Simulation summary

formula & case & method & remark & length of the Br-Zn bond anchoring it to the surface prior to recoil [Å] & pre-kick Bader charge of the kicked Br [e] & average QTAIM charge of the Zn atoms directly bonded to it before the impulse [e] \\
\hline
bare amorphous InGaZnO$_{4}$ plus 6.0 HBr/nm² & recoil ejection of Br from the surface, 1.16 nm² slab at 0 K, outermost Br launched along the outward normal, 1 bond to substrate Zn & r²SCAN & a learned potential made the glass & 2.30 & -0.56 & 1.06 \\